First-principles data

Within rev-vdW-DF2, Ga in place of one Ti atom in the top plane of the Ti(0001) surface (remark: magnetic, but relaxed without spin; not fully relaxed) is found to have a Δz of Ga from the topmost clean-surface atoms (positive outward) of 0.21 Å, a distance of Ga from the ideal lattice position of 0.21 Å, a Ga–Ti nearest-neighbour distance of 2.87 Å, a Bader charge on Ga of -1.16 e and a maximal displacement magnitude among host atoms of 0.08 Å.
the Ga_Si defect 5.4 Å beneath the Sc-terminated (010) surface of ScSi (b > a > c) was studied in rev-vdW-DF2, where its Δz of Ga from the topmost clean-surface atoms (positive outward) equals -5.34 Å, its distance of Ga from the ideal lattice position equals 0.05 Å, its Ga–Si nearest-neighbour distance equals 2.47 Å, its Ga–Sc nearest-neighbour distance equals 2.76 Å, its Bader charge on Ga equals -1.15 e and its maximal displacement magnitude among host atoms equals 0.05 Å.